DFT results

## rutile TiO2, gallium-on-titanium substitution (GaTi), charge +1, spin 1, about Cs symmetry, nucleus: Ti with 6 O at 1.83 to 2.13 Å, 2.12 Å from the atom with the most spin
DFT-HSE06 results
isotropic HFCC of titanium-47: 3.24 MHz
A_dip(⁴⁷Ti) (A∥ = A_iso + 2A_dip): -0.07 MHz
CQ(⁴⁷Ti): 17.4 MHz
quadrupole asymmetry parameter: 0.67
spin density integrated over the atom's Voronoi cell: -0.036 electrons
s-projected spin magnetization within the atom's PAW sphere: -0.002 electrons